DFT results

Within r²SCAN, ZnY$_{2}$GeN$_{4}$ (space group Fmm2) is found to have a median of the energy distribution of optical transitions of 5.934 eV.
Within GGA-PBEsol, Ti8FeCo3In4 (space group P1) is found to have a volume of 16.3 A^3/atom.
Within PET-OMat-S (machine-learned potential), Ba$_{4}$Si$_{2}$Te$_{5}$S$_{3}$ (space group P1) is found to have a G$_{VRH}$ of 10.75 GPa, an E$_{Hill}$ of 27.80 GPa, a highest Γ-point phonon frequency of the simulation cell of 499.4 1/cm, a ΔH$_{mix}$ relative to Ba$_{2}$SiS$_{4}$ (Ama2) and Ba$_{2}$SiTe$_{4}$ (Ama2) of -14.22 meV per atom, a VRH Poisson's ratio of 0.293 and a polycrystalline longitudinal sound velocity of 2.906 km/s.
Within LDA+U+SOC, cubic Laves phase GdNi$_{2}$ is found to have a DOS within ~0.4 eV of E$_{F}$ of 0.645 states/eV per atom, a maximum local spin moment of 6.908 μ_B and a largest single-atom μ$_{orb}$ (magnitude) of 0.010 μ_B.
Within SevenNet-l3i5 (machine-learned potential), V$_{5}$Pd (space group C2/m) is found to have a compression modulus of 162 GPa.
Within GGA-PBEsol, HfTiZn$_{2}$ (space group Fm-3m) is found to have a DOS within ~0.4 eV of E$_{F}$ of 0.598 states/eV per atom.
Neutral Cu$_\text{i}$ in CsKMg$_{2}$Sb$_{2}$ (space group P4mm) (calculated in a cell of 24 atoms) was studied in r²SCAN, where its maximum host-atom displacement equals 0.460 Å.
Al$_\text{Si}$ (4-fold site) in La$_{2}$Pd$_{4}$AgSi$_{3}$ (space group P-4m2) (1 in every 12 substituted) was studied in r²SCAN+SOC, where its DOS within ~0.4 eV of E$_{F}$ equals 0.549 states/eV per atom.
VGe$_{2}$O$_{6}$ (space group C2/c) was studied in r²SCAN, where its lowest zone-center optical phonon frequency (negative if imaginary) equals 75.59 1/cm.
Within GGA-PBEsol, a neutral Ir vacancy (site 2 of 2) in Ir3B2 (space group Fdd2) (30-atom cell, B-rich) is found to have a formation energy of 1.91 eV.
Ca$_{4}$Tl$_{4}$S$_{4}$Br$_{3}$Cl (space group R3m) was studied in vdW-DF-C09 (remark: doubtful: it includes the strain energy of another functional's geometry), where its formation enthalpy equals -1.78 eV per atom.
Within GGA-PBEsol, a (11-20)-oriented surface of BaZn$_{2}$Sb$_{2}$ (space group P-3m1) (thickness t = 9.1 Å) is found to have an electron affinity of 2.95 eV.
Sc$_{6}$ZnAl$_{5}$ (space group Cmmm) was studied in GGA-PBEsol, where its DOS within ~0.4 eV of E$_{F}$ equals 0.508 states/eV per atom.
A (010)-oriented surface of NiAuSn$_{2}$ (space group Pmmn) (thickness t = 9.0 Å) was studied in r²SCAN+rVV10, where its DOS within ~0.2 eV of E$_{F}$ equals 0.479 states/eV per atom.
N$_\text{S}$ in Cu$_{2}$GeS$_{2}$Te (space group Imm2) (1 in every 10 substituted) was studied in r²SCAN, where its substitution energy equals 2.22 eV.
CdZn$_{4}$Te$_{5}$ (space group I-4) was studied in WC, where its calculated VBM–CBM gap equals 0.95 eV.
Within PBEsol+D3(BJ), a (110)-oriented surface of B$_{2}$NP (space group Pmc2$_{1}$) (thickness t = 5.0 Å) is found to have a VBM depth below vacuum of 5.47 eV.
Within BEEF-vdW, the (100) surface of ScBiSe3 (space group P21/m) (13.0 Å film) (remark: doubtful: it includes the strain energy of another functional's geometry) is found to have a surface energy γ of 0.54 J/m2.
Within HSE, epsilon-Ti$_{2}$N is found to have a DOS within ~0.4 eV of E$_{F}$ of 0.352 states/eV per atom.
Neutral V$_\text{La}$ in LaGaSe$_{2}$ (space group C2) (calculated in a cell of 32 atoms) was studied in r²SCAN, where its mean outward relaxation of the nearest neighbours around the defect equals 0.067 Å and its maximum host-atom displacement equals 1.866 Å.
Within r²SCAN, a (010)-oriented surface of AgAuS$_{2}$ (space group C2/m) (thickness t = 5.4 Å) is found to have a surface energy γ of 1.09 J/m2.
Within GGA-PBEsol, Ca$_{2}$Ni$_{6}$Cu$_{3}$Ag (space group Imm2) is found to have a DOS within ~0.4 eV of E$_{F}$ of 0.995 states/eV per atom and a ΔH$_{mix}$ relative to CaNi$_{3}$Cu$_{2}$ (P6/mmm) and CaNi$_{3}$Ag$_{2}$ (P6/mmm) of 9.344 meV per atom.
I substituting for Se (4-fold site) in BaScCuSe3 (space group Cmcm) (1 in 18) was studied in GGA-PBEsol, where its substitution energy equals 1.35 eV.
A (010)-oriented surface of ZrTiN (space group C2/m) (thickness t = 4.7 Å) was studied in HSEsol, where its electron work function equals 3.26 eV.